{"formula": "MgYAg", "sg": "P31m", "case": "Ca substituting for Y, 1 in 9", "xc": "r²SCAN", "unit cell dimension a [Å]": 7.608, "unit cell dimension c [Å]": 4.235, "average bond length at the dopant site (11 nearest neighbors) [Å]": 3.311, "change in average atomic volume [%]": 0.574}
{"formula": "Bi4 Sb2 Te9", "sg": "Cm", "case": "nanosheet, 1-layer-thick film", "xc": "PBE+D3(BJ)", "EA [eV]": 4.25}